Computed values

Q: What does PET-MAD-S 1.6 (machine-learned potential) give for a (110)-oriented tetragonal RhNbO₄ surface (space group I4₁md, no. 109) (11.9 Å thick film)?
A: The E_surf is 1.30 J m-2.

Task: estimate the DFT-HSE06 result for a (110)-oriented tetragonal Sc₂MoMn surface (space group P4mm, no. 99) (8.5 Å thick film) (remark: doubtful: it includes the strain energy of another functional's geometry).
Answer: E_surf 1.63 J m-2

Task: estimate the PET-OMat-S (machine-learned potential) result for a (110)-oriented orthorhombic ScHfGe₄ surface (space group Amm2, no. 38) (8.0 Å thick film).
Answer: E_surf 1.15 J m-2

Task: estimate the EAM (force field) result for a (100)-oriented orthorhombic Ag₄Al₃ surface (space group Immm, no. 71) (6.1 Å thick film).
Answer: E_surf 1.11 J m-2

Q: What does optB88-vdW give for the (0001) surface of Pd3AuSb8 (space group R-3) (11.3 Å film) (remark: doubtful: it includes the strain energy of another functional's geometry)?
A: The E_surf is 1.00 J m-2.

Q: What does MACE-MPA-0 (machine-learned potential) give for a (100)-oriented monoclinic Y₂Cu₂O₅ surface (space group C2/m, no. 12) (22.9 Å thick film)?
A: The E_surf is 0.65 J m-2.

Task: estimate the DFT-HSE06 result for a (112̄0)-oriented rhombohedral SrPdNiZn surface (space group R3m, no. 160) (8.5 Å thick film) (remark: doubtful: it includes the strain energy of another functional's geometry).
Answer: E_surf 0.96 J m-2

Q: What does DFT-HSE06 give for a (110)-oriented tetragonal Fe₅Co₃PtNi surface (space group P4mm, no. 99) (3.8 Å thick film) (remark: doubtful: it includes the strain energy of another functional's geometry)?
A: The E_surf is 2.29 J m-2.

Task: estimate the DFT-r2SCAN result for a (010)-oriented orthorhombic Y₂PtSi surface (space group Amm2, no. 38) (4.0 Å thick film).
Answer: E_surf 1.35 J m-2

Q: What does PET-OMat-S (machine-learned potential) give for a (111) slab of cubic Ni (nickel) (space group Fm3̄m, no. 225) (6.0 Å thick film)?
A: The E_surf is 2.06 J m-2.
Experimentally, Ni (Fm-3m) has a mean surface energy of 2.28 J/m² (solid-vapor surface).

Q: What does DFT-PBEsol give for the (10-10) surface of La6In2Sb (space group P-62m) (22.6 Å film)?
A: The E_surf is 0.95 J m-2.

Q: What does HISS give for a (100)-oriented monoclinic ZrPd₆Au₂ surface (space group C2/m, no. 12) (16.8 Å thick film) (remark: doubtful: it includes the strain energy of another functional's geometry)?
A: The E_surf is 1.51 J m-2.

Task: estimate the MACE-MPA-0 (machine-learned potential) result for a (101̄0)-oriented hexagonal Sc₃ZnAl₃Si₂ surface (space group P6̄2m, no. 189) (5.8 Å thick film).
Answer: E_surf 1.38 J m-2

Task: estimate the PET-OMat-S (machine-learned potential) result for the (010) surface of BaSr2RhO5 (space group Immm) (11.9 Å film).
Answer: E_surf 1.18 J m-2

Q: What does r²SCAN+rVV10 give for a (101)-oriented tetragonal YMn₂Ga₄ surface (space group I4/mmm, no. 139) (8.0 Å thick film)?
A: The E_surf is 1.21 J m-2.

Q: What does PET-OMat-S (machine-learned potential) give for a (100)-oriented tetragonal ScCoNiGe₂ surface (space group I4̄m2, no. 119) (5.7 Å thick film)?
A: The E_surf is 1.59 J m-2.

Q: What does SevenNet-l3i5 (machine-learned potential) give for the (010) surface of LaCoAl (space group P21/c) (8.8 Å film)?
A: The E_surf is 1.03 J m-2.

Task: estimate the DFT-r2SCAN result for the (010) surface of MgHg2Te3 (space group Imm2) (20.6 Å film).
Answer: E_surf 0.15 J m-2

Q: What does EAM (force field) give for a (101)-oriented tetragonal Zr₂Ni₂Ag surface (space group P4/mbm, no. 127) (8.9 Å thick film)?
A: The E_surf is 1.99 J m-2.

Task: estimate the SevenNet-0 (machine-learned potential) result for a (100)-oriented tetragonal ScB₄ surface (space group P4/mbm, no. 127) (3.5 Å thick film).
Answer: E_surf 2.07 J m-2

Task: estimate the DFT-PBEsol result for a (100)-oriented orthorhombic Zr₂AuC surface (space group Cmcm, no. 63) (4.9 Å thick film).
Answer: E_surf 2.40 J m-2

Task: estimate the DFT-HSE06 result for a (100)-oriented orthorhombic Pt₂Cu₅Ge surface (space group Pbam, no. 55) (13.1 Å thick film) (remark: doubtful: it includes the strain energy of another functional's geometry).
Answer: E_surf 1.55 J m-2

Task: estimate the optPBE-vdW result for a (101̄1)-oriented rhombohedral VW₈Mo₄ surface (space group R3̄m, no. 166) (11.4 Å thick film) (remark: doubtful: it includes the strain energy of another functional's geometry).
Answer: E_surf 3.51 J m-2

Task: estimate the DFT-PBEsol result for the (110) surface of Au8Ag (space group I4/mmm) (6.1 Å film).
Answer: E_surf 1.17 J m-2